compound; case; functional; remark; result
amorphous HfO2 on amorphous InGa3Zn2O8; "In atom (bonded to 7 O at 2.14 to 2.50 Å; 3.0 Å from the defect's centre; 1.7 Å into the amorphous InGa3Zn2O8 from the interface) at a Ga vacancy with added 3 H (charge 0; 2.5 Å into the amorphous InGa3Zn2O8 from the interface) in a stack"; HSE06 ΔSCF; "atoms' shifts narrowly missed their lab check; one small model of the interface"; In 3d binding energy shift relative to the average inside the defect-free amorphous InGa3Zn2O8 0.12 eV
gaseous ReBr2; name: rhenium dibromide; binary-encounter-Bethe (BEB) theory on G0W0 levels//ωB97X-D3(BJ); not checked against measurements; "peak total electron-impact ionisation cross-section 14.6 Å²; electron energy at the ionization cross section maximum 62 eV"
ZnO (P63mc) with Hf on 6.25% of the Zn sites (2.6×10²¹ cm⁻³); periodic array of neutral dopants, at the undoped r2SCAN lattice, site symmetry 3m, no spin-orbit coupling; HSE06 on r2SCAN geometries; "not checked against measurements; another form is close in energy, and other methods may prefer it"; EF relative to the CB edge (undoped host, equal number of excess electrons, jellium countercharge) 2.627 eV
m-ZrO2; Y–Hf defect pair (Y(Zr)–Hf(Zr)), charge +1, spin 1, about C1 symmetry, nucleus: O with 2 Zr at 2.18 to 2.20 Å and 1 Y at 2.37 Å, with the most spin; r2SCAN on HSE06 geometries; in a test radical the isotropic part was over 25% off the all-electron value; "isotropic ¹⁷O hyperfine constant A_iso -41.3 MHz; anisotropic ¹⁷O hyperfine coupling constant b (A∥ = a + 2b) -53.5 MHz"